DFT results

Cs3CdGaSe4 [P2_12_12_1, orthorhombic], temperature: 300 / Boltzmann equation in PET-MAD, on a structure that the potential relaxed and DFT didn't / mean lattice thermal conductivity at 300 K by the Boltzmann equation in a learned potential 0.22 W/(m K) / lattice thermal conductivity in its best direction at 300 K by the Boltzmann equation in a learned potential 0.32 W/(m K) / lattice thermal conductivity in its worst direction at 300 K by the Boltzmann equation in a learned potential 0.16 W/(m K) / ratio of the best direction's lattice thermal conductivity to the worst's at 300 K by the Boltzmann equation in a learned potential 1.94 / mean lattice thermal conductivity with one isotope of each element at 300 K by the Boltzmann equation in a learned potential 0.22 W/(m K) / mean width of the phonons, as a share of their frequency, at 300 K by the Boltzmann equation in a learned potential 7.20 %
ordered ZnSn0.5Ge0.5N2 [Pmn2_1, orthorhombic] / r2SCANh / calculated least direct gap 1.80 eV / density 6.41 g/cm³